amorphous SiO2 with 1.4 free OH per nm², etch step (*O)SiF3 + HF(g) + H2O(g) → *OH + H2O(g) + SiF4(g) (HF breaking the last Si-O back bond, with H2O as the proton's relay; once the site has reacted with 2 HF), at the Si that starts bonded to F at 1.56, F at 1.57, F at 1.58 and O at 1.59 Å, whose 1.59 Å bond breaks, 1.45 nm² cell by r2SCAN+rVV10 (remark: not checked against measurements; a lower adsorbed state, with the proton already passed, may exist; one patch of a glass that a learned potential made; one site of one small amorphous model; the surface is metastable, as it has a lower form) → E_coads (both molecules before reaction, negative when bound) -1.78 eV